Simulation summary

[r2SCAN+rVV10] cubic Ca (100)/cubic MgRh2O4 (100): shortest interatomic distance across the interface = 2.08 Å, interfacial dipole shift = -2.64 eV